ordered Hf0.8Zr0.2N [R-3m, no. 166], under an applied pressure of 5 GPa by r²SCAN → near-Fermi-level density of states (DOS, window half-width ≈ 0.2 eV) 0.312 states/eV per atom
Pd1 S2 Se2 W1 [P2/m, no. 10] by LDA → near-Fermi-level density of states (DOS, window half-width ≈ 0.2 eV) 0.558 states/eV per atom
VHfCN [R3m] by LDA → near-Fermi-level density of states (DOS, window half-width ≈ 0.2 eV) 0.443 states/eV per atom, average Fermi velocity 4.054 10⁵ m/s
MoSiC2 [P-4m2] by SCAN → near-Fermi-level density of states (DOS, window half-width ≈ 0.2 eV) 0.683 states/eV per atom, average Fermi velocity 3.754 10⁵ m/s
C1 Pb1 Sn1 Ti1 [P3m1, no. 156], under an applied pressure of 1 GPa by GGA-PBEsol → near-Fermi-level density of states (DOS, window half-width ≈ 0.2 eV) 0.771 states/eV per atom, spin polarization near EF -9.20 %, maximum atom-resolved spin moment 0.853 Bohr magnetons
PtGe [Pnma], on the lattice of NiGe by GGA-PBE → near-Fermi-level density of states (DOS, window half-width ≈ 0.2 eV) 0.191 states/eV per atom
Hf1 N4 Ta1 Ti2 [P2/m, no. 10] by AM05 → near-Fermi-level density of states (DOS, window half-width ≈ 0.2 eV) 0.403 states/eV per atom
Au2 Cu1 Sn1 [F-43m, no. 216], under an applied pressure of 1.5 GPa by GGA-PBEsol → near-Fermi-level density of states (DOS, window half-width ≈ 0.2 eV) 0.254 states/eV per atom, average Fermi velocity 9.735 10⁵ m/s
Al1 Mn1 Ni1 Ta1 [F-43m, no. 216], keeping the TaMnIrAl lattice by r²SCAN → near-Fermi-level density of states (DOS, window half-width ≈ 0.2 eV) 0.495 states/eV per atom, average Fermi velocity 3.037 10⁵ m/s, spin polarization near EF 58.70 %, maximum atom-resolved spin moment 0.540 Bohr magnetons
S2 Se2 Sn1 Ta1 [P3m1, no. 156], (0001) plane strained biaxially by -1.6% by optB88-vdW → near-Fermi-level density of states (DOS, window half-width ≈ 0.2 eV) 0.361 states/eV per atom, direction-averaged in-plane stress σip (positive for tension) -2.582 GPa
SrMnNO2 [P4/mmm] by AM05 → near-Fermi-level density of states (DOS, window half-width ≈ 0.2 eV) 0.327 states/eV per atom, spin polarization near EF 39.36 %, maximum atom-resolved spin moment 1.908 Bohr magnetons
TiNbRu2 [P4/mmm], -1% biaxial strain in the (001) plane by GGA-PBE → near-Fermi-level density of states (DOS, window half-width ≈ 0.2 eV) 0.952 states/eV per atom, average Fermi velocity 3.327 10⁵ m/s, strain energy 1.673 meV/atom, direction-averaged in-plane stress σip (positive for tension) -1.655 GPa
Pt3 Ru5 [P-6m2, no. 187], (0001) plane strained biaxially by -2% by GGA-PBEsol → near-Fermi-level density of states (DOS, window half-width ≈ 0.2 eV) 1.026 states/eV per atom, strain energy 22.97 meV/atom, direction-averaged in-plane stress σip (positive for tension) -14.07 GPa
4H-silver [P6_3/mmc, no. 194] by PBE+D3(BJ) → near-Fermi-level density of states (DOS, window half-width ≈ 0.2 eV) 0.277 states/eV per atom, average Fermi velocity 13.60 10⁵ m/s
ZrCl (zirconium monochloride), atomically thin sheet, biaxial in-plane strain ε = +1.6% by GGA-PBE (remark: doubtful) → near-Fermi-level density of states (DOS, window half-width ≈ 0.2 eV) 0.213 states/eV per atom
half-Heusler TiNiSb by PBEsol+SOC → near-Fermi-level density of states (DOS, window half-width ≈ 0.2 eV) 1.065 states/eV per atom, average Fermi velocity 2.516 10⁵ m/s
L10 NiFe [P4/mmm, no. 123], under an applied pressure of 6 GPa by GGA-PBE → near-Fermi-level density of states (DOS, window half-width ≈ 0.2 eV) 0.633 states/eV per atom, average Fermi velocity 4.667 10⁵ m/s, spin polarization near EF -35.54 %, maximum atom-resolved spin moment 2.576 Bohr magnetons [measured: Fe0.5Ni0.5 (alloy, Fm-3m) at ambient pressure: ordered moment 2.6 μB (for Fe, neutron diffraction and magnetometry)]
ordered Nb0.5Ta0.5P [P-6m2, no. 187], -3% strain applied along the [1-100] axis by PW91 → near-Fermi-level density of states (DOS, window half-width ≈ 0.2 eV) 0.163 states/eV per atom, average Fermi velocity 3.475 10⁵ m/s
F3 Nb1 Rb1 [Pm-3m, no. 221] by GGA-PBEsol → near-Fermi-level density of states (DOS, window half-width ≈ 0.2 eV) 1.228 states/eV per atom
MoP (molybdenum phosphide) [P6_3/mmc, no. 194] by r²SCAN → near-Fermi-level density of states (DOS, window half-width ≈ 0.2 eV) 0.418 states/eV per atom
Mo1 Ta1 Te4, atomically thin sheet by GGA-PBE → near-Fermi-level density of states (DOS, window half-width ≈ 0.2 eV) 0.327 states/eV per atom
Ni3 Sb1 [R-3m, no. 166] by LDA → near-Fermi-level density of states (DOS, window half-width ≈ 0.2 eV) 1.621 states/eV per atom, average Fermi velocity 1.667 10⁵ m/s, spin polarization near EF -58.76 %, maximum atom-resolved spin moment 0.518 Bohr magnetons
Li2 Nb1 Se2 [P-4m2, no. 115] by r²SCAN → near-Fermi-level density of states (DOS, window half-width ≈ 0.2 eV) 0.972 states/eV per atom
C1 Si1 Sn2 [R3m, no. 160], (0001) plane strained biaxially by +1% by GGA-PBE → near-Fermi-level density of states (DOS, window half-width ≈ 0.2 eV) 0.195 states/eV per atom, average Fermi velocity 3.748 10⁵ m/s, strain energy 1.653 meV/atom, direction-averaged in-plane stress σip (positive for tension) 1.410 GPa
CoSi (cobalt monosilicide) [P6_3/mmc, no. 194] by TPSS → near-Fermi-level density of states (DOS, window half-width ≈ 0.2 eV) 0.488 states/eV per atom, average Fermi velocity 5.538 10⁵ m/s
C1 Ge1 Sn2 [P-4m2, no. 115], (001) plane strained biaxially by +2% by revPBE (remark: doubtful) → near-Fermi-level density of states (DOS, window half-width ≈ 0.2 eV) 0.107 states/eV per atom
Co2 Cu1 Ni1 [R-3m, no. 166] by GGA-PBEsol → near-Fermi-level density of states (DOS, window half-width ≈ 0.2 eV) 1.025 states/eV per atom, average Fermi velocity 3.135 10⁵ m/s, spin polarization near EF -68.15 %, maximum atom-resolved spin moment 1.693 Bohr magnetons
Cd1 Na1 [Pmmn, no. 59] by WC → near-Fermi-level density of states (DOS, window half-width ≈ 0.2 eV) 0.390 states/eV per atom
Fe2IrAl [P4/mmm], on the lattice of Fe2CoAl by GGA-PBE → near-Fermi-level density of states (DOS, window half-width ≈ 0.2 eV) 0.927 states/eV per atom, average Fermi velocity 2.719 10⁵ m/s
Ge2 Ni3 Pd1 Si2 [Pm, no. 6], +3% strain applied along the [001] axis by GGA-PBE → near-Fermi-level density of states (DOS, window half-width ≈ 0.2 eV) 0.322 states/eV per atom
Ge1 Na6 O1 [P-6m2, no. 187] by GGA-PBE → near-Fermi-level density of states (DOS, window half-width ≈ 0.2 eV) 0.337 states/eV per atom
NiAs-type PtBi [P63/mmc] by GGA-PBEsol → near-Fermi-level density of states (DOS, window half-width ≈ 0.2 eV) 0.456 states/eV per atom, average Fermi velocity 8.962 10⁵ m/s